Calculations on zinc-blende tantalum monocarbide with HSE yield a density of states within about 0.2 eV of the Fermi level of 0.261 states/eV per atom and a mean Fermi velocity of 9.045 10⁵ m/s. Calculations on Ga1 Rh3 (#139) with r²SCAN yield a density of states within about 0.2 eV of the Fermi level of 0.732 states/eV per atom and a mean Fermi velocity of 2.371 10⁵ m/s. With GGA-PBEsol, we obtain for Al2 Co1 Pd6 (#69) (-2% biaxial strain in the (001) plane) a density of states within about 0.2 eV of the Fermi level of 0.840 states/eV per atom, a spin polarisation near the Fermi level of -57.56 %, a largest spin moment on one atom of 1.708 μB, an energy relative to the unstrained cell of 7.953 meV/atom and a mean in-plane stress, positive in tension of -4.896 GPa. With LDA, we obtain for Ga2 V1 Zn1 (#119) (-1.2% uniaxial strain along [001]) a density of states within about 0.2 eV of the Fermi level of 0.501 states/eV per atom, a mean Fermi velocity of 3.582 10⁵ m/s, an energy relative to the unstrained cell of 1.504 meV/atom and a uniaxial stress, positive in tension of -2.747 GPa. With GGA-PBEsol, we obtain for Al3 Pt1 Ru2 (#123) (at 10 GPa) a density of states within about 0.2 eV of the Fermi level of 0.467 states/eV per atom. With LDA, we obtain for Ir2Te (P63/mmc) a density of states within about 0.2 eV of the Fermi level of 1.011 states/eV per atom. Calculations on Co1 Hf1 Pd2 Si4 (#6) with LDA yield a density of states within about 0.2 eV of the Fermi level of 0.369 states/eV per atom. Calculations on Co8 Fe1 (#139) (+0.8% uniaxial strain along [100]) with r²SCAN yield a density of states within about 0.2 eV of the Fermi level of 0.688 states/eV per atom, a spin polarisation near the Fermi level of -64.35 % and a largest spin moment on one atom of 2.817 μB. With GGA-PBEsol, we obtain for Cr1 Cu5 (#65) a density of states within about 0.2 eV of the Fermi level of 0.490 states/eV per atom, a spin polarisation near the Fermi level of 4.85 %, a largest spin moment on one atom of 3.129 μB and an orbital moment of the most magnetic element of -0.015 μB. With LDA (VWN), we obtain for La4PdAg3 (Pmm2) a density of states within about 0.2 eV of the Fermi level of 1.003 states/eV per atom. With GGA-PBEsol, we obtain for GeIn2S4 (I-4m2) (on the lattice of GeBi2S4) a density of states within about 0.2 eV of the Fermi level of 0.247 states/eV per atom. Calculations on Cr1 Fe2 Ni5 (#139) (-1% biaxial strain in the (001) plane) with r²SCAN (remark: doubtful: it relaxed to a cell whose proportions differ from the given one's by over 8%) yield a density of states within about 0.2 eV of the Fermi level of 0.735 states/eV per atom, a spin polarisation near the Fermi level of -20.92 %, a largest spin moment on one atom of 3.144 μB, an energy relative to the unstrained cell of 1.298 meV/atom and a mean in-plane stress, positive in tension of -1.528 GPa. With rVV10, we obtain for Nb1 Ta2 V4 W2 (#12) a density of states within about 0.2 eV of the Fermi level of 1.298 states/eV per atom. With TASK, we obtain for Al4 Co3 Fe1 (#123) a density of states within about 0.2 eV of the Fermi level of 0.435 states/eV per atom, a spin polarisation near the Fermi level of -47.43 % and a largest spin moment on one atom of 1.751 μB. With HISS, we obtain for Cu3Au-type Pt₃Ge a density of states within about 0.2 eV of the Fermi level of 0.259 states/eV per atom, a mean Fermi velocity of 4.428 10⁵ m/s, a shear modulus (Hill average) of 56.69 GPa, a Young's modulus (Hill average) of 157.9 GPa, an elastic constant C11 of 301.1 GPa and an elastic constant C12 of 217.9 GPa. Calculations on C3 Ga2 Hf5 (#166) (-0.8% biaxial strain in the (10-10) plane) with r²SCAN yield a density of states within about 0.2 eV of the Fermi level of 0.242 states/eV per atom, an energy relative to the unstrained cell of 2.350 meV/atom and a mean in-plane stress, positive in tension of -2.982 GPa.